First-principles data

Calculations on a regular Si-Si bond with added F (charge 0; spin moment 1 μB; 0.5 Å into the Si from the interface; nearest its centre are Si at 0.6 Å, O at 1.2 Å and O at 1.9 Å) in a stack of SiO2 on Si(001) (model 3) with PBEsol on HSE06 geometries (remark: atoms' shifts narrowly missed their lab check; one small model of the interface; the passivant doesn't stay bonded at the defect; the named bond stays whole, and another breaks) yield an initial-state Si 2p binding-energy shift caused by the defect (one atom 0.6 Å from the defect's centre) of 0.14 eV, an initial-state O 1s binding-energy shift caused by the defect (one atom 1.2 Å from the defect's centre) of 0.08 eV, an initial-state O 1s binding-energy shift caused by the defect (one atom 1.9 Å from the defect's centre) of 0.05 eV, an initial-state Si 2p binding-energy shift caused by the defect (one atom 2.3 Å from the defect's centre) of -0.14 eV, an initial-state Si 2p binding-energy shift caused by the defect (one atom 2.9 Å from the defect's centre) of 0.05 eV and an initial-state Si 2p binding-energy shift caused by the defect (one atom 3.3 Å from the defect's centre) of -0.18 eV.

With PBEsol on HSE06 geometries, we obtain for interstitial H (charge -1; 0.9 Å into the amorphous SiO2 from the Si/SiO2 interface at the channel's upper face; nearest its centre are H at 0.0 Å, Si at 1.5 Å and O at 2.3 Å) in a stack of HfO2/SiO2 on Si(001) (remark: atoms' shifts narrowly missed their lab check; one small model of the interface) an initial-state Si 2p binding-energy shift caused by the defect (one atom 1.5 Å from the defect's centre) of -0.75 eV, an initial-state O 1s binding-energy shift caused by the defect (one atom 2.3 Å from the defect's centre) of -0.90 eV, an initial-state Si 2p binding-energy shift caused by the defect (mean over 2 atoms 2.8 Å from the defect's centre) of -0.61 eV, an initial-state O 1s binding-energy shift caused by the defect (one atom 2.8 Å from the defect's centre) of -0.27 eV, an initial-state Si 2p binding-energy shift caused by the defect (one atom 3.0 Å from the defect's centre) of -0.39 eV and an initial-state O 1s binding-energy shift caused by the defect (one atom 3.1 Å from the defect's centre) of -0.35 eV.

With PBEsol on HSE06 geometries, we obtain for a Si dangling bond (backed by three C) with added F (charge 0; 0.2 Å into the 4H-SiC from the interface; nearest its centre are F at 0.8 Å, Si at 0.8 Å and C at 2.2 Å) in a stack of SiO2/4H-SiC(11-20) interface (remark: atoms' shifts narrowly missed their lab check; one small model of the interface) an initial-state Si 2p binding-energy shift caused by the defect (one atom 3.6 Å from the defect's centre) of 0.07 eV and an initial-state Si 2p binding-energy shift caused by the defect (mean over 2 atoms 3.7 Å from the defect's centre) of 0.01 eV.